r²SCAN ΔSCF on r²SCAN+rVV10 geometries gives a surface Ni atom (bonded to 4 Si, and to Si of the adsorbate; level with the adsorbate-free surface's top heavy atom) beside reacted SiCl2 (split into ClSi (on Ni and Si) and Cl (on Si)) on bare Pnma-NiSi(010) (shortest cell edge along b) (coverage 0.89 per nm²) (remark: its lab check passed, but had no case like this; the thin slab distorts; the surface is metastable, as it has a lower form; its calibration, in a metal, may not carry over; other products may be lower) a binding energy of the Ni 2p3/2 photoemission line (zero at the Fermi level, calibrated using one measured line) of 853.32 eV.
RPBE ΔSCF on r²SCAN+rVV10 geometries gives a surface Ni atom (bonded to 6 Al and 4 Ni, and to Ti of the adsorbate; 0.1 Å below the adsorbate-free surface's top heavy atom) beside intact adsorbed TiBr4 on clean (110)-oriented NiAl surface (coverage 1.08 per nm²) (remark: its lab check passed, but had no case like this) a binding energy of the Ni 2p3/2 photoemission line (zero at the Fermi level, calibrated using one measured line) of 853.38 eV and a ΔBE(Ni 2p3/2) vs. the substrate peak of 0.51 eV.